Relaxed structures from a DFT study of the Ga vacancy at the As core of the perfect 60° dislocation in GaAs (F-43m)

They can include metastable forms and reference structures, such as a clean host or a free molecule. Learned potentials proposed many of the starting structures, and made any amorphous part.

The defect in the dipole's cell (As288Ga287, charge -3), relaxed in r2SCAN:
575
Lattice="18.9511 -19.7375 -0.8986 22.6495 19.7375 0.508 0 0 16.0337" pbc="T T T"
As 24.813 -0.413 -0.199
As 23.013 -3.702 0.022
Ga 18.328 -2.881 0.015
Ga 25.319 -2.848 0.016
Ga 23.18 -6.163 0.145
As 16.094 -3.78 0.121
As 20.651 -16.857 0.198
Ga 23.031 -16.025 0.193
As 23.191 -13.556 0.231
Ga 25.557 -12.76 0.247
As 25.609 -10.267 0.231
Ga 20.924 -9.451 0.223
As 20.872 -6.991 0.17
As 27.958 -6.902 0.206
Ga 16.274 -6.211 0.241
As 30.332 -3.408 0.165
Ga 16.099 -16.049 0.251
As 16.266 -13.591 0.322
Ga 18.569 -12.746 0.26
As 18.619 -10.288 0.269
Ga 27.955 -9.419 0.272
Ga 30.301 -5.956 0.263
As 11.192 -0.666 0.345
Ga 14.065 -9.501 0.393
As 14.018 -7.078 0.41
Ga 11.654 -3.042 0.409
As 11.779 -10.301 0.512
Ga 32.874 -2.694 0.456
Ga 9.473 -6.368 0.628
As 40.455 -0.438 0.64
As 33.406 -0.258 0.555
Ga 35.843 0.437 0.619
As 7.163 -7.048 0.726
As 9.476 -3.985 0.743
As 36.436 2.859 0.814
Ga 5.206 -2.849 0.855
As 5.756 -0.435 1.037
Ga 8.189 0.337 1.008
Ga 1.225 0.441 1.023
Ga 32.132 3.947 0.982
Ga 34.431 7.026 0.953
As 8.839 2.755 1.121
As 32.12 6.344 1.059
As 29.88 3.15 1.22
As 11.319 6.006 1.248
Ga 29.812 10.28 1.172
Ga 11.379 3.447 1.255
Ga 13.654 6.927 1.325
Ga 27.545 7.108 1.29
As 13.659 9.452 1.272
As 27.511 9.524 1.287
Ga 16.005 10.275 1.344
As 16.07 12.762 1.339
Ga 25.342 13.598 1.342
Ga 25.437 3.743 1.448
As 18.404 6.148 1.415
As 25.304 6.194 1.38
Ga 20.711 6.978 1.417
As 20.673 9.442 1.379
Ga 22.978 10.28 1.358
As 23.039 12.738 1.375
Ga 18.431 13.559 1.385
As 18.635 16.021 1.436
As 25.532 16.048 1.404
Ga 21.009 16.864 1.449
As 16.252 2.831 1.472
As 23.199 2.863 1.535
Ga 18.555 3.679 1.506
As 14.458 -0.541 1.585
Ga 16.689 0.382 1.692
As 21.367 -0.441 1.779
As 28.261 -0.347 1.789
Ga 23.619 0.422 1.763
As 19.516 -3.72 2.04
Ga 21.794 -2.88 2
Ga 30.256 0.915 2.034
As 26.604 -3.64 2.066
Ga 14.941 -2.926 2.101
Ga 28.957 -2.75 2.111
As 17.189 -16.884 2.242
Ga 19.527 -16.024 2.206
Ga 22.035 -12.732 2.234
As 22.091 -10.265 2.229
Ga 24.423 -9.444 2.224
As 17.422 -7.024 2.246
As 24.389 -6.968 2.165
Ga 19.698 -6.172 2.169
Ga 26.717 -6.116 2.185
As 19.704 -13.564 2.256
Ga 15.169 -12.744 2.344
As 29.121 -10.309 2.292
Ga 17.48 -9.469 2.284
As 31.478 -6.871 2.296
As 15.196 -10.307 2.384
Ga 12.87 -6.27 2.425
Ga 33.859 -6.106 2.431
As 12.758 -3.857 2.407
Ga 10.634 -9.529 2.541
As 34.021 -3.622 2.461
Ga 36.456 -2.855 2.54
As 10.613 -7.127 2.602
As 36.951 -0.421 2.615
Ga 39.341 0.417 2.633
Ga 32.57 0.711 2.69
Ga 6.08 -6.201 2.757
As 6.174 -3.769 2.846
Ga 8.476 -3.078 2.792
Ga 35.442 3.773 2.847
As 35.528 6.2 2.94
As 2.309 -0.411 3.015
Ga 4.689 0.437 3.042
As 33.153 3.074 2.972
As 9.076 -0.714 3.064
As 5.218 2.869 3.091
Ga 7.669 3.619 3.129
Ga 30.991 7.1 3.096
As 7.765 6.116 3.156
Ga 10.147 6.894 3.234
As 30.962 9.508 3.151
As 12.671 2.706 3.319
Ga 28.765 3.913 3.255
As 28.705 6.323 3.269
Ga 12.49 10.334 3.254
Ga 26.392 10.316 3.309
As 26.429 12.752 3.337
Ga 14.993 3.632 3.435
As 14.876 6.123 3.358
As 21.88 6.159 3.432
Ga 17.205 6.962 3.403
Ga 24.16 7.005 3.388
As 17.182 9.44 3.357
As 24.112 9.458 3.361
Ga 19.511 10.261 3.38
As 19.581 12.727 3.386
Ga 21.91 13.564 3.386
As 22.12 16.021 3.438
Ga 24.456 16.897 3.421
Ga 13.165 0.238 3.471
As 19.765 2.857 3.544
As 26.596 2.918 3.462
Ga 22.041 3.699 3.527
As 17.909 -0.445 3.745
Ga 20.168 0.409 3.741
As 24.834 -0.425 3.809
Ga 27.061 0.501 3.759
As 23.016 -3.703 4.035
Ga 18.336 -2.879 4.025
Ga 25.328 -2.86 4.035
As 16.099 -3.754 4.125
As 20.648 -16.857 4.197
Ga 23.028 -16.022 4.197
As 23.191 -13.554 4.233
As 25.61 -10.267 4.236
Ga 20.926 -9.451 4.234
As 20.873 -6.99 4.182
As 27.961 -6.903 4.212
Ga 16.266 -6.193 4.247
Ga 23.182 -6.164 4.156
As 30.346 -3.421 4.189
Ga 16.111 -16.043 4.265
As 16.269 -13.585 4.336
Ga 25.557 -12.76 4.255
Ga 18.573 -12.745 4.273
As 18.621 -10.288 4.283
Ga 27.956 -9.42 4.275
Ga 30.308 -5.971 4.274
Ga 14.062 -9.486 4.401
As 14.011 -7.062 4.413
Ga 11.649 -3.015 4.444
As 11.143 -0.642 4.407
As 11.779 -10.297 4.523
Ga 32.899 -2.731 4.469
Ga 9.474 -6.367 4.632
As 40.451 -0.438 4.614
As 7.163 -7.053 4.735
As 33.525 -0.312 4.659
Ga 35.932 0.436 4.654
As 9.475 -3.984 4.754
As 36.45 2.866 4.836
Ga 5.183 -2.848 4.877
Ga 1.211 0.443 5.011
Ga 32.129 3.945 5.03
Ga 34.432 7.03 4.971
As 5.729 -0.435 5.056
Ga 8.162 0.33 5.068
As 8.831 2.749 5.144
As 32.122 6.342 5.079
Ga 29.812 10.273 5.181
As 29.887 3.121 5.256
Ga 11.373 3.444 5.298
As 11.316 6.005 5.264
Ga 13.65 6.928 5.34
Ga 27.568 7.057 5.305
As 13.657 9.453 5.28
As 27.521 9.487 5.293
Ga 16.005 10.272 5.349
As 16.071 12.758 5.338
Ga 25.333 13.603 5.35
As 18.4 6.15 5.426
As 25.313 6.182 5.389
Ga 20.706 6.979 5.427
As 20.668 9.442 5.388
Ga 22.972 10.281 5.369
As 23.033 12.739 5.385
Ga 18.432 13.557 5.388
As 18.64 16.02 5.431
As 25.515 16.051 5.417
Ga 21.015 16.862 5.449
As 16.246 2.835 5.491
As 23.218 2.86 5.548
Ga 18.548 3.682 5.52
Ga 25.464 3.732 5.475
As 14.457 -0.534 5.59
Ga 16.685 0.384 5.698
As 21.377 -0.435 5.784
As 28.287 -0.35 5.821
Ga 23.641 0.419 5.78
Ga 21.792 -2.877 6.012
As 19.512 -3.713 6.055
As 26.613 -3.644 6.082
Ga 14.936 -2.916 6.114
Ga 28.968 -2.756 6.136
Ga 30.3 0.887 6.1
As 17.208 -16.884 6.25
Ga 19.541 -16.026 6.215
Ga 22.043 -12.734 6.243
As 22.096 -10.267 6.237
Ga 24.427 -9.445 6.232
As 24.393 -6.97 6.174
Ga 19.695 -6.166 6.178
Ga 26.722 -6.121 6.198
As 19.713 -13.566 6.265
As 29.117 -10.298 6.296
Ga 17.476 -9.457 6.292
As 17.414 -7.009 6.255
As 31.48 -6.874 6.31
Ga 15.169 -12.733 6.357
As 15.191 -10.293 6.394
Ga 12.867 -6.261 6.434
Ga 33.866 -6.127 6.437
As 12.754 -3.849 6.442
As 34.045 -3.653 6.467
Ga 36.48 -2.866 6.546
Ga 10.631 -9.526 6.552
As 10.612 -7.125 6.61
As 37.048 -0.443 6.617
Ga 39.405 0.414 6.636
Ga 32.621 0.71 6.732
Ga 6.077 -6.196 6.76
Ga 8.474 -3.072 6.799
As 6.171 -3.767 6.857
Ga 35.444 3.775 6.87
As 2.268 -0.408 7.016
Ga 4.634 0.445 7.039
As 33.156 3.078 7.013
As 35.53 6.203 6.955
As 9.026 -0.706 7.124
As 5.204 2.869 7.096
Ga 7.656 3.618 7.148
Ga 30.988 7.095 7.119
As 7.76 6.117 7.162
Ga 10.137 6.912 7.241
As 30.961 9.504 7.162
As 28.719 6.275 7.293
Ga 12.49 10.335 7.264
Ga 26.388 10.321 7.296
As 26.426 12.756 7.335
As 12.66 2.694 7.353
Ga 28.813 3.847 7.364
As 14.871 6.127 7.37
As 21.876 6.157 7.437
Ga 17.199 6.964 7.414
Ga 24.159 6.999 7.394
As 17.178 9.443 7.367
As 24.111 9.454 7.365
Ga 19.507 10.263 7.39
As 19.577 12.729 7.395
Ga 21.905 13.566 7.397
As 22.112 16.024 7.45
Ga 24.447 16.896 7.438
Ga 13.233 0.222 7.531
As 26.613 2.902 7.487
Ga 14.97 3.634 7.453
Ga 22.035 3.697 7.532
As 19.756 2.856 7.551
Ga 20.149 0.406 7.739
As 17.892 -0.443 7.752
As 24.852 -0.421 7.826
Ga 27.1 0.486 7.818
As 23.019 -3.703 8.04
Ga 18.317 -2.873 8.037
Ga 25.329 -2.86 8.05
As 20.652 -16.857 8.213
Ga 23.031 -16.027 8.211
As 23.194 -13.557 8.246
As 25.61 -10.266 8.246
Ga 20.928 -9.451 8.24
As 20.875 -6.991 8.186
As 27.962 -6.903 8.227
Ga 23.182 -6.165 8.163
As 16.071 -3.741 8.152
As 30.355 -3.417 8.208
Ga 16.12 -16.046 8.271
As 16.278 -13.589 8.337
Ga 25.56 -12.759 8.262
Ga 18.579 -12.745 8.278
As 18.624 -10.288 8.285
Ga 27.957 -9.419 8.286
Ga 16.261 -6.18 8.261
Ga 30.31 -5.964 8.286
Ga 14.054 -9.477 8.416
As 14.001 -7.044 8.431
As 11.158 -0.627 8.376
As 11.775 -10.304 8.531
Ga 11.614 -2.997 8.456
Ga 32.926 -2.753 8.464
Ga 9.47 -6.352 8.634
As 33.663 -0.373 8.601
As 40.465 -0.437 8.646
Ga 36.016 0.422 8.635
As 7.163 -7.045 8.739
As 9.454 -3.974 8.775
As 36.466 2.862 8.845
Ga 5.186 -2.85 8.894
As 5.66 -0.431 9.042
Ga 1.224 0.442 9.043
Ga 34.421 7.019 8.985
As 8.797 2.713 9.142
Ga 32.08 3.913 9.077
As 32.112 6.319 9.096
Ga 8.069 0.262 9.162
Ga 29.809 10.283 9.184
Ga 11.323 3.462 9.313
As 11.302 6.021 9.257
Ga 27.548 7.097 9.281
As 13.655 9.456 9.291
As 27.512 9.516 9.282
As 29.897 2.969 9.359
As 18.395 6.148 9.435
As 25.31 6.177 9.391
Ga 13.64 6.93 9.351
Ga 20.702 6.977 9.434
As 20.667 9.441 9.397
Ga 16.002 10.273 9.362
Ga 22.973 10.281 9.375
As 23.032 12.739 9.394
As 16.071 12.758 9.354
Ga 18.43 13.556 9.401
Ga 25.334 13.599 9.358
As 18.643 16.018 9.45
As 25.517 16.047 9.43
As 16.224 2.826 9.499
As 23.208 2.861 9.549
Ga 18.526 3.677 9.527
Ga 25.461 3.72 9.489
Ga 21.015 16.866 9.465
As 14.367 -0.458 9.737
Ga 16.625 0.367 9.701
As 21.35 -0.442 9.779
Ga 23.604 0.417 9.769
As 28.327 -0.338 9.864
Ga 21.789 -2.881 10.013
As 19.513 -3.719 10.053
As 26.604 -3.651 10.092
Ga 14.923 -2.823 10.13
Ga 28.95 -2.729 10.139
Ga 19.538 -16.026 10.228
As 22.093 -10.269 10.246
Ga 24.423 -9.448 10.241
As 24.387 -6.975 10.183
Ga 19.697 -6.17 10.182
Ga 26.712 -6.12 10.208
As 17.207 -16.884 10.263
As 19.711 -13.566 10.274
Ga 22.041 -12.735 10.252
As 29.118 -10.299 10.311
Ga 17.482 -9.464 10.295
As 17.42 -7.019 10.253
As 31.478 -6.867 10.325
Ga 15.175 -12.746 10.356
As 15.201 -10.31 10.389
Ga 12.854 -6.279 10.47
Ga 33.863 -6.119 10.453
As 12.737 -3.844 10.475
As 34.041 -3.646 10.49
Ga 10.632 -9.531 10.557
As 10.605 -7.129 10.608
Ga 36.475 -2.862 10.558
Ga 32.679 0.618 10.59
As 37.04 -0.441 10.651
Ga 39.394 0.414 10.661
Ga 30.315 0.784 10.652
Ga 6.09 -6.179 10.764
Ga 8.496 -2.915 10.79
As 6.22 -3.752 10.869
Ga 35.435 3.768 10.878
As 9.322 -0.649 11.011
As 33.17 3.023 11.01
As 35.537 6.196 10.959
As 2.287 -0.408 11.051
Ga 4.669 0.435 11.079
As 5.21 2.868 11.112
Ga 7.665 3.624 11.135
Ga 30.972 7.114 11.114
As 7.761 6.121 11.173
Ga 10.14 6.908 11.245
As 30.96 9.52 11.165
As 12.564 2.628 11.321
Ga 28.768 3.968 11.264
As 28.679 6.368 11.276
Ga 12.489 10.34 11.274
Ga 26.393 10.323 11.307
As 26.439 12.761 11.345
Ga 14.888 3.573 11.448
As 14.856 6.095 11.371
As 21.878 6.156 11.443
Ga 17.18 6.953 11.421
Ga 24.161 7.004 11.394
As 17.176 9.438 11.377
As 24.114 9.458 11.372
Ga 19.504 10.261 11.399
As 19.576 12.729 11.407
Ga 21.905 13.567 11.407
Ga 24.446 16.898 11.449
Ga 12.52 -0.049 11.549
As 26.62 2.888 11.48
Ga 22.029 3.695 11.534
As 22.111 16.026 11.465
As 19.752 2.852 11.552
Ga 20.143 0.402 11.746
As 17.886 -0.451 11.752
As 24.765 -0.433 11.816
Ga 27.01 0.423 11.776
As 23.005 -3.712 12.047
Ga 18.326 -2.878 12.035
Ga 25.308 -2.86 12.047
As 16.089 -3.751 12.128
As 20.649 -16.858 12.226
Ga 23.03 -16.025 12.219
Ga 20.925 -9.454 12.249
As 20.869 -6.996 12.195
As 27.963 -6.897 12.235
Ga 23.175 -6.17 12.171
As 30.355 -3.392 12.207
Ga 16.113 -16.048 12.283
As 16.274 -13.591 12.347
As 23.192 -13.555 12.256
Ga 25.559 -12.757 12.272
Ga 18.575 -12.748 12.287
As 18.621 -10.291 12.294
As 25.61 -10.265 12.256
Ga 27.957 -9.414 12.296
Ga 16.275 -6.184 12.255
Ga 30.306 -5.941 12.297
Ga 14.071 -9.509 12.409
As 14.031 -7.089 12.42
As 11.782 -10.296 12.536
As 11.699 -2.82 12.512
Ga 32.936 -2.692 12.48
Ga 9.509 -6.352 12.644
As 33.609 -0.31 12.648
As 7.185 -7.015 12.747
As 9.522 -3.943 12.737
As 40.448 -0.435 12.672
Ga 35.963 0.412 12.663
As 36.465 2.851 12.85
Ga 5.197 -2.836 12.878
Ga 8.255 0.302 12.939
Ga 32.106 3.958 13.035
Ga 34.43 7.033 12.981
As 5.787 -0.434 13.062
Ga 1.212 0.441 13.061
As 32.121 6.355 13.084
Ga 30.253 0.869 13.207
As 8.824 2.749 13.15
Ga 29.822 10.303 13.193
As 29.83 3.251 13.29
Ga 11.347 3.488 13.261
As 11.309 6.031 13.281
Ga 13.651 6.931 13.347
Ga 27.549 7.111 13.304
As 13.658 9.455 13.3
As 27.522 9.532 13.303
Ga 25.454 3.732 13.45
As 18.392 6.136 13.436
As 25.309 6.189 13.397
Ga 20.7 6.971 13.438
As 20.668 9.438 13.403
Ga 16.004 10.277 13.37
Ga 22.974 10.28 13.382
As 23.037 12.74 13.401
As 16.069 12.763 13.369
Ga 18.429 13.561 13.412
Ga 25.34 13.602 13.363
As 25.527 16.052 13.435
As 14.423 -0.61 13.544
As 16.218 2.793 13.485
Ga 18.519 3.661 13.525
As 18.633 16.023 13.467
Ga 21.007 16.866 13.478
As 23.206 2.864 13.555
Ga 16.631 0.331 13.716
As 21.347 -0.44 13.799
As 28.244 -0.302 13.836
Ga 23.6 0.42 13.788
Ga 21.786 -2.879 14.023
As 19.51 -3.72 14.063
As 26.603 -3.636 14.09
Ga 14.957 -2.914 14.143
Ga 28.936 -2.685 14.118
Ga 19.534 -16.025 14.238
As 24.388 -6.971 14.19
Ga 19.695 -6.171 14.192
Ga 26.713 -6.11 14.212
As 17.201 -16.886 14.274
As 19.708 -13.565 14.284
Ga 22.039 -12.733 14.261
As 22.092 -10.267 14.255
As 29.118 -10.298 14.321
Ga 17.477 -9.467 14.303
Ga 24.424 -9.445 14.251
As 17.418 -7.019 14.261
As 31.478 -6.868 14.327
Ga 15.163 -12.751 14.366
As 15.196 -10.313 14.404
Ga 12.873 -6.355 14.438
As 12.779 -3.942 14.422
Ga 33.859 -6.106 14.466
As 34.023 -3.629 14.507
Ga 32.322 0.689 14.55
Ga 10.627 -9.54 14.564
As 10.604 -7.141 14.629
Ga 36.456 -2.857 14.575
As 36.996 -0.432 14.681
Ga 39.365 0.414 14.687
Ga 6.089 -6.191 14.778
Ga 8.507 -3.052 14.814
As 6.201 -3.76 14.852
Ga 35.407 3.753 14.862
As 9.124 -0.694 15.041
As 2.306 -0.412 15.048
As 33.128 3.013 14.982
As 35.523 6.186 14.959
Ga 4.698 0.434 15.056
As 5.214 2.869 15.119
Ga 7.661 3.622 15.142
Ga 30.977 7.105 15.116
As 7.762 6.119 15.183
As 30.955 9.512 15.175
As 12.668 2.69 15.318
Ga 28.728 3.957 15.294
As 28.683 6.362 15.309
Ga 10.139 6.91 15.262
Ga 12.49 10.34 15.281
Ga 26.393 10.327 15.321
Ga 14.981 3.623 15.446
As 14.875 6.117 15.379
Ga 17.203 6.96 15.426
Ga 24.159 7.003 15.402
As 17.181 9.44 15.384
As 24.115 9.458 15.38
Ga 19.51 10.261 15.406
As 19.579 12.728 15.414
As 26.436 12.762 15.354
Ga 21.909 13.566 15.413
Ga 13.222 0.21 15.456
As 26.577 2.931 15.489
Ga 22.031 3.698 15.539
As 21.877 6.158 15.451
As 22.115 16.024 15.471
Ga 24.451 16.896 15.451
As 19.755 2.849 15.558
As 17.902 -0.455 15.77
Ga 20.154 0.401 15.768
Ga 27.043 0.512 15.761
